1. Na3LiWO5 in P-1, W_Na× (site 2 of 3), simulation box of 40 atoms: AK13 (remark: doubtful: differences from other cells or methods may come from unequal k-meshes, smearings or other settings) largest spin moment on one atom 1.925 μB
2. ordered Mg0.625Cd0.375S in P-4: HSE06 lattice constant a 5.739 Å, lattice constant c 11.48 Å
3. LaScGe2O7 in C2, O_i×, supercell size: 33 atoms, reference: pure elements: r²SCAN formation energy 1.35 eV
4. NaCl-type GaTe, I_Te, 1 in every 16 substituted: HSE06 (remark: doubtful) substitution energy 0.22 eV
5. Ir3Zn2 in R-3m, Ga substituting for Zn, 1 in 14: r2SCAN+SOC density of states within about 0.4 eV of the Fermi level 0.588 states/eV per atom
6. Ta3Mo2Fe in P4/mmm, (1 1 0) surface, 8.9 Å thin film: r²SCAN density of states within about 0.2 eV of the Fermi level 0.759 states/eV per atom, spin polarisation near the Fermi level 2.83 %, largest spin moment on one atom 2.343 μB
7. Mo3Te4 in R-3, P substituting for Te (3-fold site), 1 in 16: TM substitution energy 0.93 eV
8. Cd2HgSe2Te in P3m1, (11-20) surface, 4.4 Å thin film: r²SCAN mean distance to the nearest neighbour 2.616 Å, distance between the film's outermost nuclei 3.079 Å, shortest distance between two atoms 2.577 Å
9. CoNi2Zn in R-3m, (10-10) surface, 5.8 Å thin film: r²SCAN surface energy 2.00 J/m2
10. ZrSe2 in P63/mmc, Va_Zr× (site 2 of 2), Se-rich case, periodic cell with 36 atoms: r2SCAN+D3(BJ)-ATM (remark: doubtful: it includes the strain energy of another functional's geometry) formation energy 0.86 eV
11. GdRu2B2 in Fddd, (0 1 0) surface, 4.4 Å thin film: HSE06 magnetic moment 1.40 μB/atom
12. low-temperature triclinic IrTe2, Sb_Te (site 3 of 5), 1 in every 30 substituted: LDA (remark: doubtful: it includes the strain energy of another functional's geometry) substitution energy 0.14 eV